Simulation summary

## dried amorphous SiO2, with strained, exposed Si and 1.4 free OH per nm², reaction O-H* + HfCl4 → O-HfCl3* + HCl at a full inhibitor layer of aniline (bound by aniline → C6H6N* + H*; 1.4 per nm²), 1.45 nm² cell, gas at 10 Pa
transition-state theory on rev-vdW-DF2//r²SCAN+rVV10 results
remark: not checked against measurements; one patch of a glass that a learned potential made; the slab has a lower form; with estimated vibrations
Arrhenius Ea of the reaction from the adsorbed state at 250 °C: 0.54 eV
log10 of the surface reaction rate constant relative to the adsorbed state, k in s⁻¹, T = 250 °C: 7.9
log10 of the backward rate constant (s⁻¹) at 250 °C: 8.4
Arrhenius desorption energy E_des of the gaseous product, T = 250 °C: 0.35 eV
log10[k_des(product) (s⁻¹)] at 250 °C: 12.0
log10 γ (γ = reaction probability per collision) at 250 °C: -1.5

## pristine Ru(0001), reaction BuSH → C4H9S* + H* (by C-H scission; BuSH = butanethiol), 1.01 nm² cell
r²SCAN+rVV10 results
remark: not checked against measurements
reaction energy before product desorption, relative to the separated reactants, with the surface annealed: -2.51 eV